First-principles data

We ran HSE06+SOC on holes in the valence band of reidite (ZrSiO₄) in I4₁/a, #88 and found that its maximum S²σ/τ at 300 K is 21 ×10¹⁰ W/(m K² s), its maximum S²σ/τ at 600 K is 43 ×10¹⁰ W/(m K² s) and its maximum S²σ/τ at 900 K is 52 ×10¹⁰ W/(m K² s).
We ran r2SCAN+SOC on holes in CuIn4SbS8 in R3m (remark: The undoped crystal's own electrons and holes change the coefficient by 10 μV/K or more up to 10²⁰ per cm³ at 300 K, up to 10²⁰ at 600 K and up to 10²¹ at 900 K, and the second set's often at heavier doping and lower temperature too. Those values, of which some even have their sign reversed, hang on the gap, and on giving electrons and holes the same relaxation time. r2SCAN usually makes a gap too narrow. HSE06 gives these bands a gap of 0.36 eV) and found that its maximum S²σ/τ at 300 K is 21 ×10¹⁰ W/(m K² s), its maximum S²σ/τ at 600 K is 26 ×10¹⁰ W/(m K² s) and its maximum S²σ/τ at 900 K is 22 ×10¹⁰ W/(m K² s).
When electrons in MgCdSeS in P3m1 is calculated with HSE06+SOC, the maximum S²σ/τ at 300 K is 1.8 ×10¹⁰ W/(m K² s), the maximum S²σ/τ at 600 K is 4.8 ×10¹⁰ W/(m K² s) and the maximum S²σ/τ at 900 K is 8.6 ×10¹⁰ W/(m K² s).
When n-type carriers in MgSn(SO₄)₂ in C2/m, #12 is calculated with HSE06+SOC, the maximum S²σ/τ at 300 K is 11 ×10¹⁰ W/(m K² s), the maximum S²σ/τ at 600 K is 20 ×10¹⁰ W/(m K² s) and the maximum S²σ/τ at 900 K is 21 ×10¹⁰ W/(m K² s).
When n-type carriers in TaCoGe in Pnma, #62 is calculated with HSE06+SOC, the maximum S²σ/τ at 300 K is 0.75 ×10¹⁰ W/(m K² s), the maximum S²σ/τ at 600 K is 1.5 ×10¹⁰ W/(m K² s) and the maximum S²σ/τ at 900 K is 1.7 ×10¹⁰ W/(m K² s).
When n-type carriers in Ba(N₃)Cl in P2₁/m, #11 is calculated with HSE06+SOC, the maximum S²σ/τ at 300 K is 4.7 ×10¹⁰ W/(m K² s), the maximum S²σ/τ at 600 K is 12 ×10¹⁰ W/(m K² s) and the maximum S²σ/τ at 900 K is 19 ×10¹⁰ W/(m K² s).
When holes in the valence band of HfMo₂O₈ in P3̄m1, #164 is calculated with r2SCAN+SOC, the maximum S²σ/τ at 300 K is 22 ×10¹⁰ W/(m K² s), the maximum S²σ/τ at 600 K is 29 ×10¹⁰ W/(m K² s) and the maximum S²σ/τ at 900 K is 31 ×10¹⁰ W/(m K² s).
When n-type carriers in PtGeSe₃ in C2/m, #12 is calculated with r2SCAN+SOC (remark: The undoped crystal's own electrons and holes change the coefficient by 10 μV/K or more up to 10¹⁸ per cm³ at 900 K, and the second set's often at heavier doping and lower temperature too. Those values hang on the gap, and on giving electrons and holes the same relaxation time. r2SCAN usually makes a gap too narrow. HSE06 gives these bands a gap of 1.34 eV), the maximum S²σ/τ at 300 K is 8.1 ×10¹⁰ W/(m K² s), the maximum S²σ/τ at 600 K is 20 ×10¹⁰ W/(m K² s) and the maximum S²σ/τ at 900 K is 32 ×10¹⁰ W/(m K² s).